Crystal	System	Theory	Remark	r(O-Al) at the TS, bond formed [Å]	r(Sn-F) at the TS, bond formed [Å]	Sn–O distance at the saddle point, shorter of two bonds broken by the reaction [Å]	Sn–O distance at the saddle point, longer of two bonds broken by the reaction [Å]	Interatomic F-Al distance in the activated complex (bond cleaved by the reaction) [Å]	Lower bound on the imaginary frequency of the transition state [cm^-1]
a-Al2O3 surface, F surface density 7.2 nm⁻²	ligand transfer F* + Sn(acac)2 → acac* + SnF(acac), which hands acac to a top Al atom (originally bonded to 2 O and 2 F), 1.11 nm^2 surface supercell	r2SCAN+rVV10	one patch of a glass that a learned potential made; the surface is metastable, as it has a lower form	1.80	2.31	2.32	2.66	1.76	36